With HSE06, we obtain for As_Se in cristobalite-like GeSe2 in I-42d a full width at half maximum of the emission band at 300 K for hole capture at charge -1 of 0.29 eV.
Calculations on Ti vacancy in Sr2CaTi3O9 in Pm (site 2c at 0.5 0.25 0.01, in the growth that favours it most) with r2SCAN with HSE06 band edges (remark: further charges may be stable) yield a formation energy at the VBM for charge state +2 of 3.26 eV, a formation energy at the VBM for charge state +1 of 4.37 eV, a formation energy at the VBM for charge state 0 of 5.39 eV, a formation energy at the VBM for charge state -1 of 6.96 eV, a formation energy at the VBM for charge state -2 of 8.58 eV and a formation energy at the VBM for charge state -4 of 10.84 eV.
With DD-RSH-CAM, we obtain for H_i in chalcopyrite GaCuSe2 in I-42d a transition level (+/−) above Ev of 1.37 eV and a transition level (+/−) below Ec of 0.63 eV.
Calculations on the (111) surface of CuC2S2O6F6 in P-1 (ending in CS over OF) with r2SCAN+rVV10 yield a Cu magnetic moment (topmost sites, within atomic spheres) of 0.71 μB.
With r2SCAN, we obtain for CuGeAsS (10-11) in R3m (top layer As, then Ge and, on the other side, top layer Cu, then S) an average surface formation energy of 0.92 J/m^2 and a mean direction-averaged surface stress (tensile positive) of 0.3 N/m.
With r2SCAN with HSE06 band edges, we obtain for La_Sr in MgSr2H6 in P-3m1 (at the chemical potentials of the host's decomposition phases) (remark: further charges may be stable) a formation energy at the VBM for charge state +1 of -2.28 eV and a formation energy at the VBM for charge state -1 of 5.07 eV.
With PBE0, we obtain for Hf on Al's site next to Si on Al's site in theta-Al2O3 in C2/m a pairing energy ((Hf_Al-Si_Al)^{••} formed from Hf_Al^{•} + Si_Al^{•}, positive if bound) of -0.42 eV, a pairing energy ((Hf_Al-Si_Al)^{×} formed from Hf_Al′ + Si_Al^{•}, positive if bound) of 1.32 eV, a pairing energy ((Hf_Al-Si_Al)′ formed from Hf_Al′ + Si_Al^{×}, positive if bound) of 1.50 eV and a pairing energy ((Hf_Al-Si_Al)′′ formed from Hf_Al′ + Si_Al′, positive if bound) of 1.34 eV.
With r2SCAN with HSE06 band edges, we obtain for V_Sr in SrBa5O6 in C2/m (growth conditions giving the lowest defect formation energy) (remark: further charges may be stable) a formation energy at the VBM for charge state -1 of 3.28 eV and a formation energy at the VBM for charge state -2 of 3.74 eV.
Calculations on the Na_Sn–H_i pair in α-SnO with HSE06 yield a pairing energy (p-type limit, EF = Ev, positive if bound) of 0.57 eV, a pairing energy (EF = Ev + Eg/2, positive if bound) of 0.57 eV, a pairing energy (n-type limit, EF = Ec, positive if bound) of 0.57 eV and a pairing energy (neutral pair from neutral constituents, positive if bound) of 1.19 eV.
With r2SCAN with HSE06 band edges, we obtain for La on Ca's site in Ca2LaNbO6 in Pc (site 2a at 0 0.19 0) (remark: further charges may be stable) a donor level (+/0) above Ev of 4.22 eV and a donor level (+/0) below Ec of 0.88 eV.
With r2SCAN, we obtain for Au3Zr (001) in Pmmn (top layer 2 Au, then ZrAu) an electron work function of 4.57 eV.
Calculations on V_O in ScEr3K4O8 in R-3m (Wyck. 18h, x/a = 0.16, y/b = 0.84, z/c = 0.56) with r2SCAN with HSE06 band edges (remark: further charges may be stable; 4f levels left out) yield a double donor level (2+/+) above Ev of 2.70 eV, a double donor level (2+/+) below Ec of 2.80 eV, a donor level (+/0) above Ev of 4.21 eV and a donor level (+/0) below Ec of 1.29 eV.